KBiO3 (R-3c, No. 167) by DFT-HSE06 → formation energy from the elements -1.1 eV/atom
SnSi7 (I-42m) by DFT-HSE06 → calculated VBM–CBM gap 1.0 eV